With DFT-r2SCAN, we obtain for cubic Ba$_2$ZnTeO$_6$ (No. 225) a high-frequency relative permittivity of 4.26, a lowest optical phonon frequency at Γ of 125 cm^-1 and a highest zone-centre vibrational frequency including the LO shift of 704 cm^-1.
With HSE06, on the structure from r2SCAN+U, we obtain for pyrophanite (MnTiO$_3$) (No. 148) a high-frequency relative permittivity of 5.06.